First-principles data

Compound, Symmetry, Method, Result
YCoB2, Pnma, r²SCAN, rms vibrational amplitude of B in the a direction at 298 K 0.069 angstrom; rms vibrational amplitude of B in the b direction at 298 K 0.062 angstrom; 298 K rms displacement ⟨u_c²⟩^(1/2) of boron atoms 0.072 angstrom
Sr2NdBiO6, P21/c, r²SCAN, rms vibrational amplitude of Bi in the a direction at 298 K 0.059 angstrom; rms vibrational amplitude of Bi in the b direction at 298 K 0.057 angstrom; 298 K rms displacement ⟨u_c²⟩^(1/2) of bismuth atoms 0.058 angstrom; rms vibrational amplitude of O in the a direction at 298 K 0.098 angstrom; rms vibrational amplitude of O in the b direction at 298 K 0.098 angstrom; 298 K rms displacement ⟨u_c²⟩^(1/2) of oxygen atoms 0.102 angstrom
CuCrHfS4, Imma, r²SCAN, rms vibrational amplitude of Hf in the a direction at 298 K 0.094 angstrom; rms vibrational amplitude of Hf in the b direction at 298 K 0.083 angstrom; 298 K rms displacement ⟨u_c²⟩^(1/2) of hafnium atoms 0.095 angstrom; rms vibrational amplitude of S in the a direction at 298 K 0.080 angstrom; rms vibrational amplitude of S in the b direction at 298 K 0.083 angstrom; 298 K rms displacement ⟨u_c²⟩^(1/2) of sulfur atoms 0.085 angstrom
ramsdellite MnO2, -, r2SCAN+U, rms vibrational amplitude of Mn in the a direction at 298 K 0.051 angstrom; rms vibrational amplitude of Mn in the b direction at 298 K 0.048 angstrom; 298 K rms displacement ⟨u_c²⟩^(1/2) of manganese atoms 0.061 angstrom; rms vibrational amplitude of O in the a direction at 298 K 0.067 angstrom; rms vibrational amplitude of O in the b direction at 298 K 0.060 angstrom; 298 K rms displacement ⟨u_c²⟩^(1/2) of oxygen atoms 0.072 angstrom
Rb3CuO2, P21/c, r²SCAN, rms vibrational amplitude of O in the a direction at 298 K 0.155 angstrom; rms vibrational amplitude of O in the b direction at 298 K 0.159 angstrom; 298 K rms displacement ⟨u_c²⟩^(1/2) of oxygen atoms 0.180 angstrom
CuIn5Se4S4, P-42m, r2SCAN+rVV10, 298 K rms displacement ⟨u_c²⟩^(1/2) of sulfur atoms 0.112 angstrom; r.m.s. amplitude of thermal vibration of S transverse to the c-axis at T = 298 K 0.127 angstrom
ordered Sc2Se0.5S2.5, C2/m, r²SCAN, rms vibrational amplitude of Sc in the a direction at 298 K 0.090 angstrom; rms vibrational amplitude of Sc in the b direction at 298 K 0.083 angstrom; 298 K rms displacement ⟨u_c²⟩^(1/2) of scandium atoms 0.097 angstrom; rms vibrational amplitude of Se in the a direction at 298 K 0.081 angstrom; rms vibrational amplitude of Se in the b direction at 298 K 0.076 angstrom; 298 K rms displacement ⟨u_c²⟩^(1/2) of selenium atoms 0.081 angstrom
Hf2Ag, I4/mmm, r²SCAN, 298 K rms displacement ⟨u_c²⟩^(1/2) of hafnium atoms 0.075 angstrom; r.m.s. amplitude of thermal vibration of Hf transverse to the c-axis at T = 298 K 0.066 angstrom; 298 K rms displacement ⟨u_c²⟩^(1/2) of silver atoms 0.100 angstrom; r.m.s. amplitude of thermal vibration of Ag transverse to the c-axis at T = 298 K 0.099 angstrom
BiInO3, Pna21, r²SCAN, rms vibrational amplitude of O in the a direction at 298 K 0.092 angstrom; rms vibrational amplitude of O in the b direction at 298 K 0.088 angstrom; 298 K rms displacement ⟨u_c²⟩^(1/2) of oxygen atoms 0.093 angstrom
NaTl3Cu4Te2O12, C2/m, r²SCAN, rms vibrational amplitude of O in the a direction at 298 K 0.115 angstrom; rms vibrational amplitude of O in the b direction at 298 K 0.104 angstrom; 298 K rms displacement ⟨u_c²⟩^(1/2) of oxygen atoms 0.087 angstrom
LaNi4Si, Cmmm, r²SCAN, rms vibrational amplitude of La in the a direction at 298 K 0.073 angstrom; rms vibrational amplitude of La in the b direction at 298 K 0.081 angstrom; 298 K rms displacement ⟨u_c²⟩^(1/2) of lanthanum atoms 0.082 angstrom; rms vibrational amplitude of Ni in the a direction at 298 K 0.086 angstrom; rms vibrational amplitude of Ni in the b direction at 298 K 0.084 angstrom; 298 K rms displacement ⟨u_c²⟩^(1/2) of nickel atoms 0.071 angstrom
MgPd3O6, Cmmm, r²SCAN, rms vibrational amplitude of O in the a direction at 298 K 0.068 angstrom; rms vibrational amplitude of O in the b direction at 298 K 0.069 angstrom; 298 K rms displacement ⟨u_c²⟩^(1/2) of oxygen atoms 0.072 angstrom
Sr2Bi, I4/mmm, r2SCAN+rVV10, 298 K rms displacement ⟨u_c²⟩^(1/2) of strontium atoms 0.118 angstrom; r.m.s. amplitude of thermal vibration of Sr transverse to the c-axis at T = 298 K 0.127 angstrom; 298 K rms displacement ⟨u_c²⟩^(1/2) of bismuth atoms 0.097 angstrom; r.m.s. amplitude of thermal vibration of Bi transverse to the c-axis at T = 298 K 0.116 angstrom
ScOBr, Pmmn, r2SCAN+rVV10, rms vibrational amplitude of Br in the a direction at 298 K 0.094 angstrom; rms vibrational amplitude of Br in the b direction at 298 K 0.204 angstrom; 298 K rms displacement ⟨u_c²⟩^(1/2) of bromine atoms 0.103 angstrom
Mg14NiMnO16, Pmmm, r2SCAN+U, rms vibrational amplitude of Mn in the a direction at 298 K 0.059 angstrom; rms vibrational amplitude of Mn in the b direction at 298 K 0.062 angstrom; 298 K rms displacement ⟨u_c²⟩^(1/2) of manganese atoms 0.063 angstrom; rms vibrational amplitude of O in the a direction at 298 K 0.063 angstrom; rms vibrational amplitude of O in the b direction at 298 K 0.064 angstrom; 298 K rms displacement ⟨u_c²⟩^(1/2) of oxygen atoms 0.064 angstrom
Cu2MgSnSe4, I-42m, r²SCAN, 298 K rms displacement ⟨u_c²⟩^(1/2) of selenium atoms 0.109 angstrom; r.m.s. amplitude of thermal vibration of Se transverse to the c-axis at T = 298 K 0.110 angstrom